crystal	symmetry	method	lowest zone-center optical phonon frequency (negative if imaginary) [cm^-1]
CoNi5Cu4	P4/mmm	MACE-MPA-0 (machine-learned potential)	61.49
MoPd2Au2	P-3m1	EAM (force field)	35.24
Au2ZnAl2	Pmmn	PET-MAD-S 1.6 (machine-learned potential)	27.56
Zn3Al	P4/mmm	MACE-MPA-0 (machine-learned potential)	53.75
RbY2TlS4	P-6m2	MACE-MPA-0 (machine-learned potential)	39.17
Y2ZrAs3	I4/mmm	DFT-PBEsol	81.39
InGa2N2As	P3m1	DFT-PBEsol	56.54
RhTeBr	P2_1/m	rVV10	65.96
BaMgAg	I4/mmm	PET-OMAD-S (machine-learned potential)	54.77
BaCaCdPAs	Cmc2_1	DFT-PBEsol	59.88
Zr2ZnAl	I4/mmm	DFT-PBEsol	145.6
Pd3As2	Ibam	PET-MAD-S 1.6 (machine-learned potential)	36.16
PdZnIn4	P4/mmm	DFT-PBEsol	71.78
ordered Nb2W2.5Mo0.5	P4/mmm	DFT-PBEsol	49.61
NbReS2Te2	Imm2	DFT-PBEsol	75.75
MgRh2Zn2	P4/mbm	PET-OMat-S (machine-learned potential)	40.77